| Crystal | Space group | Case | Method | Remark | Result |
|---|---|---|---|---|---|
| gas-phase reaction CH3CH(CH3)NCHCHNH → CH3CHNCHCHNH + CH3 | - | - | optB88-vdW//PBE0-D3(BJ) | - | enthalpy of reaction at 298 K 273.6 kJ mol⁻¹ |
| clean Ru(0001) surface | - | reaction SiMe3(NHSiMe3) → Si2C5H16N* + CH3* (SiMe3(NHSiMe3) = hexamethyldisilazane), 1.01 nm² cell, gas at 10 Pa | transition-state theory on rev-vdW-DF2//r2SCAN+rVV10 | this method missed its lab check on sticking probabilities; with estimated vibrations | log10 of the first-order rate constant for reaction of the adsorbed species, in s⁻¹, at 250 °C 5.3 |
| substitutional nitrogen impurity (N_O) in low-density (5.53 g cm⁻³) amorphous InGaZnO4 | - | at an O site originally bonded to Ga at 1.85 Å, Zn at 1.87 Å, Zn at 1.97 Å | DD-PBE0 | a learned potential made the glass; not checked against measurements, and a related check on crystals missed; a single hole may be bound too weakly; one site in one model | (1+/0) level's depth below the conduction band minimum 1.44 eV; (0/1-) level's depth below the conduction band minimum 0.37 eV; (1+/0) level relative to the valence band maximum 2.28 eV; (0/1-) level relative to the valence band maximum 3.35 eV |
| hydroxylated α-cristobalite SiO2(101) (single silanols, 4.9 OH/nm²) | - | Si atom (in C2H8NSi; bonded to 2 H and N, and to O of the surface) of the adsorbed product of the step O-SiH2(NEt2)* → O-SiH2(NHEt)* + CH2=CH2 (earlier: SiH2(NEt2)2 binds at O-H and loses NEt2 as HNEt2), coverage 0.61 per nm² | r2SCAN on r2SCAN+rVV10 geometries | the product may have lower forms | Bader charge on Si in the ground state 2.90 e; net Bader charge of the core-ionized silicon atom, core-hole charge included 2.57 e; change in adsorbate Bader electron population from the ground state to the core-hole state (overestimates electron transfer) 0.23 |
| m-HfO2(-111), clean surface | - | etch step *Hf + *OH + HBr(g) → *Hf-Br + H2O(g) (HBr turning OH into H2O; once the site has reacted with 1 HBr), 1.31 nm² cell | transition-state theory on rev-vdW-DF2//r2SCAN+rVV10 | not checked against measurements; the products lie above the transition state | log10 of the reaction rate per free site (s⁻¹) from the gas at 1 Torr and 600 °C 4.0; base-10 logarithm of the forward rate constant in s⁻¹ at 25 °C, with the adsorbed state as the initial state 10.5; base-10 logarithm of the forward rate constant in s⁻¹ at 250 °C, with the adsorbed state as the initial state 11.3; base-10 logarithm of the forward rate constant in s⁻¹ at 600 °C, with the adsorbed state as the initial state 11.7 |
| In2O3 in the amorphous state | - | In atom (with a share of the trapped electrons; neighbours O at 2.08, 2.17, 2.22 and 2.25 Å; nearest metal In at 3.04 Å; 1.56 Å from the defect) at an O vacancy (charge 0; the missing O was bonded to 4 In; nearest metals In at 1.6 Å, In at 1.8 Å, In at 2.4 Å, In at 2.5 Å and In at 3.7 Å) | r2SCAN ΔSCF | not checked against measurements; a learned potential made the glass | In 3d core-level binding energy shift relative to the In average in the defect-free film -0.41 eV |
| a rearranged form of bare β-Si3N4(0001), after replacing 5.3 N per nm² by 3 F each | - | 1.50 nm² cell | r2SCAN+rVV10 | a rebuilt layer, which a real surface needn't reach | average Bader charge on added F atoms coordinated to 1 Si -0.86 e; mean F-Si bond length for added F bonded to 1 Si 1.572 angstrom |
| Si(110) surface with each topmost Si atom bonded to one H atom | - | etch step (*Si)(*SiH)2SiF + HF(g) + H2O(g) → (*SiH)2SiF2 + *SiH + H2O(g) (HF breaking the Si-Si back bond, with H2O as the proton's relay), 1.25 nm² cell | r2SCAN+rVV10 | its k-points omit Γ, so the gap may be too wide | calculated energy gap E_g of the thin slab with its surface states prior to the reaction 2.08 eV; calculated post-step slab gap (thin slab, incl. surface states, free of gaseous products) 2.11 eV |
| Mo | Im-3m | adsorbed F* on the (110) facet, unreconstructed, with the step along [1-11], on the vicinal (5 4 -1) surface with terraces 11.5 Å wide, one F per 8.1 Å of step, with F at the step, bonded to 2 Mo of the step's edge | r2SCAN+rVV10 on rescaled PBEsol geometries | not checked against measurements | relative energy ΔE with respect to the most favorable terrace site -0.66 eV |
| the reaction OC(O)C(O)CC(O)O* → CC(O)C(O)O* + CO2* on Cu(111) | - | - | optB88-vdW//rev-vdW-DF2 | not checked against measurements | reaction energy at infinite separation of the adsorbed species 0.16 eV |
| Si(CH3)3–OH + F⁻(aq) (Si–O cleavage, low-k OSG cluster model) | - | 3 further explicit waters, etchant at 1 mol/L, associative path | ωB97M-V/SMD//B3LYP-D4 | this method missed its lab check | electronic energy ΔE of the prereaction complex referenced to the free reactants -39.4 kJ mol⁻¹; ΔE_elec of TS1 (Si-F formation) vs. separated reactants 29.4 kJ mol⁻¹; ΔE_elec of the intermediate (adduct) vs. separated reactants 12.9 kJ mol⁻¹; ΔE(TS2, Si–O cleavage) relative to separated reactants 37.9 kJ mol⁻¹; relative electronic energy of the product complex (separated reactants set to zero) 19.4 kJ mol⁻¹ |
| monoclinic ZrO2 | P21/c | Mo on Zr's site, net spin 1 μB at charge +1 and 2 μB at charge 0 | HISS | this method missed its lab check | (1+/0) level relative to the valence band maximum 2.94 eV; (1+/0) level's depth below the conduction band minimum 3.20 eV |